Calculated properties

According to r2SCAN, As on O's site in wurtzite ZnO [P63mc] (net spin 1 μB at charge +2 and 2 μB at charge +1, in a metastable form at charge +2) (remark: one charge is never the lowest (negative U); one charge would lose its carrier to a band; such values missed their lab check) has an effective phonon energy ħΩ in charge state +2, along the +2/+1 configuration coordinate of 17 meV, a relaxation energy in charge state +1, from the equilibrium geometry of charge state +2 of 0.43 eV, a dimensionless Huang–Rhys coupling constant S for the defect relaxing in charge state +1 from its charge +2 geometry of 14, an effective phonon energy ħΩ in charge state +1, along the +2/+1 configuration coordinate of 21 meV and a photoluminescence linewidth at 0 K for recombination of a conduction-band electron with the defect in charge state +2 of 0.32 eV. According to r2SCAN-D4/SMD//B3LYP-D4, the cleavage of the Si–O bond by aqueous F⁻ in the Si(OSiH₃)F₂-OSiH₃ cluster model of SiO₂ (extra explicit waters: 4, etchant: 1 M, mechanism: associative, path: alternative to the lowest found) (remark: this method missed its lab check) has a Gibbs free energy of activation ΔG‡ at 25 °C for the greatest climb from the reactants or any previously reached minimum of 41.5 kJ/mol. At the RPBE + transition-state theory with a kT/h prefactor level, a silicon dangling bond back-bonded to three oxygen atoms near the interface of SiO₂ with Si₀.₇₅Ge₀.₂₅(110) coherently strained to Si (4.3 Å into the amorphous SiO2 from interface 2, total charge 0, reaction: Si-H + HF → Si-F + H2) (remark: one path at one site in one model; not checked against measurements) shows an order of magnitude, log10(k/s⁻¹), of the forward rate with zero-point vibrational energy correction at 125 °C of -5.7 and an order of magnitude, log10(k/s⁻¹), of the forward rate with zero-point vibrational energy correction at 400 °C of 2.2. According to r2SCAN+rVV10, the reaction Al(CH3)2* + H* → AlCH3* + CH4(g) (elimination from an adsorbed fragment; the group's CH3 leaves with the other site's H) at two bonded surface atoms (Al-H and N-Al(CH3)2) on AlN(10-10) slab, otherwise clean (A_cell = 1.23 nm²) (remark: the saddle covers only a later part of the step; the surface rearranged as it relaxed; charges from the smooth valence density) has a net Bader charge of the reacting H at the TS of -0.20 e and a net Bader charge of the reacting C at the TS of -0.55 e. At the r2SCAN+rVV10 level, a single iron atom on the (110) face of niobium (remark: functionals disagree on its spin) shows a shortest distance to an Nb atom at the transition state of the lowest-barrier hop of 2.47 angstrom, a saddle-point height over the outermost atom of the clean surface, lowest-energy hopping path of 1.89 angstrom, a net Bader charge at the saddle point of the lowest-energy hopping path of -0.29 e and a size of the adatom's Hirshfeld spin moment at the activated state of the easiest hop of 3.00 μB. At the transition-state theory on HSE06-D3(BJ)//r2SCAN+rVV10 level, the etch step (*O)3Si(OH) + HF(g) + NH3(g) → (*O)3SiF + H2O(g) + NH3(g) (HF replacing OH, with NH3 as the proton's relay) on amorphous SiO2 with 2.1 OSiMe3 and 2.1 OH per nm² (at the Si that starts bonded to O at 1.60, O at 1.61, O at 1.62 and O at 1.65 Å, whose 1.62 Å bond breaks, 1.45 nm² cell) (remark: r2SCAN+rVV10 missed its lab check on barriers; a proton is already shared or passed in the adsorbed state; one patch of a glass that a learned potential made; one site of one small amorphous model; the products lie above the transition state) shows a log10 of the rate constant in s⁻¹ for reaction from the adsorbed state at 25 °C of -5.6, a log10 of the rate constant in s⁻¹ for reaction from the adsorbed state at 250 °C of 2.2 and a log10 of the rate constant in s⁻¹ for reaction from the adsorbed state at 600 °C of 6.4. At the HSE06 (relaxed in HSE06) level, a single F-for-O substitution in an amorphous InGaZnO₄ model obtained by cooling at 3 K ps⁻¹ (O site, original bond lengths 1.82 Å (Ga), 1.91 Å (Zn), 2.07 Å (In)) (remark: a learned potential made the glass; not checked against measurements; one site in one model) shows a Fermi level, counted upwards from the conduction band minimum, at which the ion takes two electrons and parts into a neutral O vacancy and a distant ion (charge +1) of 0.52 eV. According to r2SCAN, an O atom (bonded to 3 In and 1 Zn; 2.59 Å from the defect) at an O vacancy with one H 2.0 Å away (charge -1; as H on metal; the missing O was bonded to 1 In, 1 Ga and 1 Zn; the metals nearest to the vacant site are Zn at 1.6 Å, Ga at 1.7 Å, In at 2.3 Å, Zn at 3.4 Å and In at 3.4 Å) in amorphous InGaZnO_x (In/Ga/Zn molar ratio 5/1/6) (remark: such values missed their lab check; a learned potential made the glass; it may ionize in a larger cell; metals trap two of the electrons, and in HSE06 such forms are almost never as stable as charge +1) has an oxygen-17 quadrupolar coupling C_Q of -3.12 MHz and a ηQ of 0.73. According to PBEsol, P substituting for Si at the (101) twin boundary in C54 TiSi2 (one solute atom per 0.80 nm², with a the shortest axis and c the longest) (remark: not checked against measurements) has a solute-induced change in the work of separation per solute atom in the Rice-Wang model, lowest-energy site on either fracture surface (negative = embrittling) of -0.41 eV. At the r2SCAN on HSE06 geometries level, Mg on Hf's site next to Ta on Hf's site in HfO2 [Pca21] (charge 0, spin 1/2, about C1 symmetry, nucleus: O with 2 Hf at 1.99 to 2.08 Å and 1 Mg at 2.14 Å, 2.66 Å from the atom with the most spin) (remark: this charge is never the stable one; the electron may be partly the host's own) shows a ¹⁷O quadrupolar coupling constant CQ of -0.95 MHz and a Voronoi spin population of the atom of 0.060 electrons. At the CCSD(T)//ωB97X-D3(BJ) level, the gas-phase dissociation Sn(allyl)2 → Sn(allyl) + allyl (remark: not checked against measurements) shows a BDE at 0 K of 1.89 eV. At the PBEsol on HSE06 geometries level, B_Ga-Mn_Ga in wurtzite GaN [P6₃mc] (charge +2, spin 1, about Cs symmetry, nucleus: Ga with 4 N at 1.93 to 2.03 Å, 3.19 Å from the atom with the most spin, mean of 2 alike) (remark: the isotropic part lacks core polarization) shows a ⁶⁹Ga isotropic hyperfine coupling of 30.8 MHz and a ⁶⁹Ga anisotropic hyperfine parameter b (A∥ = a + 2b) of 2.62 MHz. According to r2SCAN molecular dynamics, one impact of a neutral 25 eV Br atom on reconstructed bare β-Si₃N₄(0001) (normal incidence, impact line 1.78 Å from a N atom 0.8 Å below the top and 0.46 Å from a Si atom 1.9 Å below the top, slab at 0 K) (remark: one trajectory, not a mean) has a kinetic energy of the remaining atoms at the end of the simulation (609 fs) of 1.33 eV, a net potential energy gained by the end of the 609 fs simulation of 2.18 eV and a final energy loss to the surrounding solid through damping after 609 fs of 21.73 eV. At the HSE06 level, Si_Hf in an MIM capacitor (monoclinic HfO₂(010) dielectric, Mo(110) electrodes, 5.6 extra O/nm²) (interface 2, m-HfO₂ side, 10.6 Å from the electrode's surface plane, site bonded to 7 O, 9.4×10¹³ /cm²) (remark: one site in one model; a hybrid's energy for a metal is a doubtful reference; not checked against measurements) shows a formation energy at the electrode Fermi level, referenced to Si and hcp Hf of 4.61 eV. At the r2SCAN on HSE06 geometries level, Ti on Hf's site next to interstitial H in HfZrO4 [Pc] (polar orthorhombic phase, Hf and Zr in alternate (001) planes, charge 0, spin 1/2, about C1 symmetry, nucleus: O with 1 H at 0.97 Å, 1 Ti at 2.15 Å, 1 Hf at 2.26 Å and 1 Zr at 2.33 Å, 2.15 Å from the atom with the most spin) (remark: in a test radical the isotropic part was over 25% off the all-electron value) shows a ¹⁷O isotropic hyperfine coupling constant of 0.95 MHz and a ¹⁷O dipolar hyperfine coupling T (A∥ = a_iso + 2T) of -1.19 MHz. According to r2SCAN, P substituting for Si at the coincidence interface of B20 CoSi(001) with O-terminated α-quartz SiO2(0001) (substituting for Si 1.2 Å from the interface plane, one solute atom per 1.54 nm², matched at 8:7 surface cells, rotated by 0°, SiO2 strained by 2.9% and 1.8%) (remark: not checked against measurements; an idealized interface, with no sites tried inside the SiO2; the partner has distorted; r2SCAN probably overstates its magnetism; the host has moments that may be an artifact; the interface was relaxed in a higher electronic state) has a bulk-to-segregation-site energy difference for the solute, substitutional in bulk CoSi as reference (negative = exothermic segregation) of -0.82 eV.